Calculated properties

[GGA-PBE] rhombohedral ordered Sc₀.₈₇₅In₀.₁₂₅N [R-3m, rhombohedral], shear strain of +3.38% between the [0001] and [1-100] directions: strain energy = 5.132 meV per atom, tangential stress = 4.161 GPa
[PBE+D3(BJ)] A-type La₂O₃, biaxially strained by -2.4% in the (0001) plane: strain energy = 14.52 meV per atom, average in-plane stress (σxx + σyy)/2 (tensile > 0) = -6.030 GPa
[GGA-PBE] monoclinic yttrium scandium indium nitride Y₃Sc₂InN₆ [P2/m, monoclinic], under uniaxial strain of +1.5% in the [100] direction: strain energy = 2.439 meV per atom, uniaxial stress (tension positive) = 3.874 GPa
[r2SCAN+rVV10] orthorhombic Mo₃TiS₄Se₄ [Pmm2, orthorhombic], biaxially strained by +2% in the (010) plane: strain energy = 10.50 meV per atom, average in-plane stress (σxx + σyy)/2 (tensile > 0) = 4.360 GPa